gas-phase dissociative ionization e⁻ + NbCl4(OSiMe3) → NbCl4⁺ + OSiMe3 + 2 e⁻ by r2SCAN-D4//ωB97X-D3(BJ) (remark: not checked against measurements) -> thermodynamic energy threshold E_thr at 0 K 11.66 eV
gas-phase dissociative ionization e⁻ + VEt3(OH) → VEt2(OH) + C2H5⁺ + 2 e⁻ by B2GP-PLYP-D3(BJ)//ωB97X-D3(BJ) (remark: not checked against measurements) -> thermodynamic energy threshold E_thr at 0 K 10.23 eV